[PBE] B₂NP (P3m1), P_B⁰ (4-fold site), 36-atom cell (remark: doubtful: the result may have an error that comes from the set-up or the analysis): average outward breathing displacement of the defect's nearest neighbours = 0.217 Å
[PBE] tantalum pentoxide (Cmmm), Va_Ta⁰, 28-atom cell: average outward breathing displacement of the defect's nearest neighbours = -0.080 Å, maximum host-atom displacement Δr_max = 1.284 Å
[PBE] KLaCl₄ (R3̄m), Va_Cl⁰ (10-fold site), 24-atom cell: average outward breathing displacement of the defect's nearest neighbours = -0.098 Å, maximum host-atom displacement Δr_max = 0.233 Å
[PBE] potassium niobate (Pm), Va_Nb⁰, 30-atom cell: average outward breathing displacement of the defect's nearest neighbours = -0.184 Å, maximum host-atom displacement Δr_max = 0.910 Å